crystal  system  method  remark  O 1s core ionization energy (relative to the vacuum level of the surface with no adsorbate, calibrated using one experimental peak) [eV]  O 1s relative binding energy (substrate line set to zero) [eV]
hydroxylated monoclinic HfO2(001) surface (7.6 bridging OH/nm²)  surface O atom (bonded to 2 Hf, and to Hf of the adsorbate; 0.8 Å below the adsorbate-free surface's top heavy atom; one of 2 alike) beside the adsorbed product of the step O-HfCl3* + H2O → O-HfCl2(OH)* + HCl (earlier: HfCl4 binds at O-H and loses Cl as HCl), adsorbed at an areal density of 0.95/nm²  HSE06 ΔSCF on r2SCAN+rVV10 geometries  its lab check passed, but had no case like this; the product may have lower forms  535.12  -0.19